Computed values

crystal, symmetry, functional, remark, enthalpy of formation [eV per atom]
PbMnSe2, I41/amd, PBE, -, -0.44
Pb2TiRuO6, P4/mmm, PBE, -, -1.63
Sr2Cu2CrO5, Immm, PBE+U, -, -1.96
Sr2TiMnO6, P4/mmm, LDA, not the ground state, -3.12
HfZr2GeO8, Amm2, LAK, doubtful: it includes the strain energy of another functional's geometry, -3.21
Mg2CdWTe6, Imm2, r2SCAN, -, -0.17
TiTaSi2, R-3m, PET-MAD-S 1.6 (machine-learned potential), -, -0.31
Cr5Te8, P-3m1, PBEsol, doubtful: it includes the strain energy of another functional's geometry, -0.13
Cd3Mg3S5Te, P3m1, PBEsol, -, -0.94
Ca2ZrSnO6, Amm2, PBE, -, -2.64
Al3NP2, P3m1, PET-MAD-S 1.6 (machine-learned potential), -, -0.71
HfMoCN, R3m, PET-OMat-S (machine-learned potential), -, -0.80